Simulation summary

formula  system  theory  remark  result
HCHO* dissociation to HCO* and H* on the Mo(110) surface with 2.3 preadsorbed EtCp ligands per nm²  A = 1.75 nm²  harmonic transition-state theory on rev-vdW-DF2  this method missed its lab check on clean surfaces' barriers  log10(k<sub>f</sub>/s⁻¹) at 200 °C 7.1; log10(k<sub>f</sub>/s⁻¹) at 300 °C 8.2; log10(k<sub>f</sub>/s⁻¹) at 400 °C 9.0; lg(k<sub>rev</sub>/s⁻¹) at 300 °C, site-normalised, unit coverages 4.6
breakdown of HCOOH* into HCO* and OH* on an Ir(211) surface carrying a preadsorbed F layer of 12.8 atoms per nm²  A = 1.09 nm²  harmonic transition-state theory on rev-vdW-DF2  this method missed its lab check on clean surfaces' barriers; the barrier may be too high, as the path starts above the reactants' lowest state; the layer rearranges into a higher form than its reference, and a lower one may exist  log10(k<sub>f</sub>/s⁻¹) at 200 °C -6.9; log10(k<sub>f</sub>/s⁻¹) at 300 °C -3.6; log10(k<sub>f</sub>/s⁻¹) at 400 °C -1.3; log10 of the reactive uptake coefficient at 300 °C, excluding site blocking by the layer -11.2
the reaction BH3* + F* → BH2* + HF* on Rh(111) precovered with 11.9 F per nm²  1.01 nm² cell  harmonic transition-state theory on rev-vdW-DF2  this method missed its lab check on clean surfaces' barriers; only an estimate, as no saddle converged  base-10 logarithm of the per-site forward rate constant in s⁻¹ at 200 °C and unit coverages 9.1; base-10 logarithm of the per-site forward rate constant in s⁻¹ at 300 °C and unit coverages 9.8; base-10 logarithm of the per-site forward rate constant in s⁻¹ at 400 °C and unit coverages 10.4
the reaction Ru(cymene)(chd)* + O* → Ru(chd)* + cyclo[C(CH(CH3)2)CHCHC(CH3)(O)CHCH]* on Ru(10-11)  chd: 1,3-cyclohexadiene, cymene: p-cymene  harmonic transition-state theory on optB88-vdW//rev-vdW-DF2  the same calculation in rev-vdW-DF2 missed its lab check on barriers; the path may rise further; only an estimate, as no saddle converged  base-10 logarithm of the per-site forward rate constant in s⁻¹ at 200 °C and unit coverages -3.7; base-10 logarithm of the per-site forward rate constant in s⁻¹ at 300 °C and unit coverages -0.8; base-10 logarithm of the per-site forward rate constant in s⁻¹ at 400 °C and unit coverages 1.3